| Compound | Space group | Method | Remark | E$_{form}$ [eV/atom] |
|---|---|---|---|---|
| strontium lead oxide SrPbO$_{2}$ | Pmc2$_{1}$ | rVV10 | - | -2.10 |
| intermetallic InGa$_{2}$Sn | Fm-3m | MS-PBEl | - | 0.04 |
| MnFePt2Ni8 | C2/m | DFT-PBEsol | - | -0.10 |
| W2Se5O | I4/mmm | DFT-HSE06 | - | -0.01 |
| LaRu2SiAs | I4mm | BLYP | - | -0.74 |
| intermetallic TiNbRu$_{2}$ | Cmcm | DFT-r2SCAN | - | -0.54 |
| BeGeNa$_{2}$S$_{2}$Se$_{2}$ | C2 | DFT-r2SCAN | - | -0.97 |
| GeLi$_{2}$PbS$_{3}$Se | Cm | DFT-r2SCAN | - | -0.94 |
| BIn$_{3}$N$_{3}$P | P3m1 | SCAN | doubtful: it includes the strain energy of another functional's geometry | -0.15 |
| In2BSb3 | P3m1 | DFT (LDA) | - | 0.32 |
| SrAgIn | Imm2 | DFT-PBEsol | - | -0.41 |
| silver lithium iodide Ag$_{4}$LiI$_{5}$ | R-3m | optB88-vdW | doubtful: it includes the strain energy of another functional's geometry | -0.66 |
| CsK4H5 | C2/m | DFT-r2SCAN | - | -0.27 |
| thallium copper oxide TlCu$_{3}$O$_{2}$ | P2 | DFT-HSE06 | - | -0.46 |
| ScPtGa | P-6m2 | DFT-HSE06 | - | -1.13 |
| lanthanum zirconium indium oxide La2ZrInO | P4/mmm, No. 123 | MACE-MPA-0 (machine-learned potential) | - | -1.32 |